First-principles data

Within DFT-r2SCAN, ordered In0.5Ga0.5N (P-3m1) is found to have an onset of strong absorption (10 per μm) of 3.343 eV, a reflectance at 589 nm of 25.81 %, a refractive index at 589 nm of 3.060, an extinction coefficient at 589 nm of 0.123, a refractive index at 193 nm of 2.500 and an extinction coefficient at 193 nm of 2.655.

When MgSiO3 (clinoenstatite) is measured, the refractive index is 1.654 (at 589 nm, single listed index). post-perovskite magnesium metasilicate was studied in DD-r2SCANH, where its onset of strong absorption (10 per μm) equals 9.846 eV, its reflectance at 589 nm equals 6.042 %, its refractive index at 589 nm equals 1.652, its extinction coefficient at 589 nm equals 0.000, its refractive index at 193 nm equals 1.737 and its extinction coefficient at 193 nm equals 0.000.